Calculated properties

According to DFT (r2SCAN), Mg2CuSi (Amm2) has a nearest-neighbour bond length d(Cu–Si) of 2.38 angstrom, a nearest-neighbour bond length d(Mg–Cu) of 2.76 angstrom and a nearest-neighbour bond length d(Mg–Si) of 2.76 angstrom.
According to DFT (r2SCAN), ordered Hf0.25Zr0.75Zn2 (P3m1) has a first-neighbor distance r(Zn–Zn) of 2.53 angstrom, a nearest-neighbour bond length d(Hf–Zn) of 3.02 angstrom and a nearest-neighbour bond length d(Zr–Zn) of 3.02 angstrom.
At the r2SCAN+rVV10 level, Cs2CmBr6 (P-3m1) shows a nearest-neighbour distance d(Cm–Br) of 2.79 angstrom and a nearest-neighbour bond length d(Cs–Br) of 3.82 angstrom.
According to DFT (r2SCAN), PbSnWO6 (P-31c) has a nearest-neighbour bond length d(W–O) of 1.93 angstrom, a nearest-neighbour bond length d(Sn–O) of 2.06 angstrom and a nearest-neighbour bond length d(Pb–O) of 2.57 angstrom.
According to DFT (r2SCAN), TiVAl (C2/m) has a first-neighbor distance r(V–V) of 2.56 angstrom, a nearest-neighbour bond length d(Ti–V) of 2.65 angstrom and a nearest-neighbour bond length d(V–Al) of 2.72 angstrom.
According to r2SCAN+rVV10, V2WTe6 (C2/m) has a nearest-neighbour bond length d(V–Te) of 2.62 angstrom and a nearest-neighbour bond length d(W–Te) of 2.75 angstrom.
At the DFT (r2SCAN) level, Ac3InO6 (Cmc21) shows a nearest-neighbour bond length d(In–O) of 2.04 angstrom and a nearest-neighbour bond length d(Ac–O) of 2.45 angstrom.
According to r2SCAN+U, LiTb2FeO6 (R-3) has a nearest-neighbour bond length d(Fe–O) of 1.84 angstrom, a nearest-neighbour bond length d(Li–O) of 1.99 angstrom and a nearest-neighbour bond length d(Tb–O) of 2.26 angstrom.
At the r2SCAN+rVV10 level, C6H6CuN2O4 (C2/c) shows a nearest-neighbour bond length d(C–H) of 1.08 angstrom, a nearest-neighbour bond length d(C–O) of 1.24 angstrom, a nearest-neighbour bond length d(C–N) of 1.33 angstrom and a nearest-neighbour bond length d(Cu–O) of 1.97 angstrom.
At the DFT (r2SCAN) level, Ca2SnSbN (P4/mmm) shows a nearest-neighbour bond length d(Sn–N) of 2.32 angstrom, a nearest-neighbour bond length d(Ca–N) of 2.46 angstrom and a nearest-neighbour bond length d(Ca–Sb) of 3.38 angstrom.
At the r2SCAN+rVV10 level, Na2CeUSe4 (P2/m) shows a nearest-neighbour bond length d(U–Se) of 2.95 angstrom, a nearest-neighbour bond length d(Ce–Se) of 2.98 angstrom and a nearest-neighbour bond length d(Na–Se) of 3.03 angstrom.
At the DFT (r2SCAN) level, CaY4S7 (Cm) shows a nearest-neighbour bond length d(Y–S) of 2.65 angstrom and a nearest-neighbour bond length d(Ca–S) of 2.75 angstrom.
According to DFT (r2SCAN), NaLiCl2 (P4/mmm) has a nearest-neighbour bond length d(Li–Cl) of 2.70 angstrom and a nearest-neighbour bond length d(Na–Cl) of 2.70 angstrom.
According to r2SCAN+rVV10, VP2O4Cl7 (P-1) has a nearest-neighbour bond length d(P–O) of 1.47 angstrom, a nearest-neighbour bond length d(V–O) of 1.56 angstrom, a nearest-neighbour bond length d(P–Cl) of 1.98 angstrom and a nearest-neighbour bond length d(V–Cl) of 2.21 angstrom.
At the DFT (r2SCAN) level, La12Co5Au (C2/m) shows a nearest-neighbour bond length d(La–Co) of 2.46 angstrom and a nearest-neighbour bond length d(La–Au) of 2.88 angstrom.
At the r2SCAN+rVV10 level, Cs3InS3 (C2/m) shows a nearest-neighbour bond length d(In–S) of 2.43 angstrom and a nearest-neighbour bond length d(Cs–S) of 3.36 angstrom.